Computed values

formula; space group; case; theory; remark; result
ordered W2.5Mo0.5Al; P-4m2, No. 115; -; mBEEF; -; electronic density of states near the Fermi level (within about 0.2 eV) 0.412 states/eV per atom
CdCuOS; P4/nmm, No. 129; -; r2SCAN+SOC; -; atomic volume 16.2 Å³/atom
CsClF6; R-3m, No. 166; uniaxial [11-20] strain of +1%; GGA-PBEsol; -; "strain energy per atom 0.059 meV/atom; σ_uniaxial (tensile > 0) 0.099 GPa"
AuAlS2; C2/c, No. 15; -; GGA-PBEsol; -; "transverse wave speed cT in a polycrystalline solid 2.420 km s⁻¹; elastic Debye temperature θD 304.0 K"
Mg2BeBN3; P63/mmc, No. 194; -; SevenNet-0 (machine-learned potential); without LO-TO splitting; maximum zone-center phonon frequency (no LO-TO splitting) 1876 cm-1
CsRb3H4Se4; P1, No. 1; -3% uniaxial deformation along [100], cell otherwise fixed; r2SCAN meta-GGA; -; static dielectric constant κ 5.7
Mg3Te2S; Cm, No. 8; -; r2SCAN+D3(BJ); -; bulk modulus B 22 GPa
4Hb-tantalum disulphide; -; biaxially strained by -0.5% in the (0001) plane; HSE06+D3(BJ); -; theoretical VBM–CBM gap 0.00 eV
La2NiC2; I4/mmm; -; GGA-PBEsol; -; "electronic density of states near the Fermi level (within about 0.2 eV) 1.058 states/eV per atom; arithmetic mean of the Voigt and Reuss shear moduli 35.40 GPa; Young's modulus (Voigt–Reuss–Hill average) 94.94 GPa; elastic stiffness constant C11 153.6 GPa; elastic stiffness constant C12 94.31 GPa; elastic stiffness constant C13 52.56 GPa"
Mg2HfZr7Zn2; I4mm, No. 107; uniaxial [001] strain of +1%; MACE-MPA-0 (machine-learned potential); without LO-TO splitting; maximum zone-center phonon frequency (no LO-TO splitting) 228 cm-1
Ba3Ta2O8; R-3m, No. 166; -; GGA-PBEsol; -; electron band mass 0.42 mₑ
Cu2CoCrO4; C2/m; -; GGA-PBEsol; -; "a-axis lattice constant 4.890 Å; b-axis lattice constant 2.887 Å; cell parameter along the c axis 11.36 Å; calculated density 6.253 g cm⁻³; average nearest-neighbor distance 1.856 Å; lattice parameter β (conventional cell) 90.31 °"